BaMg2Si2 in I4/mmm | DFT-r2SCAN | bulk modulus B 53 GPa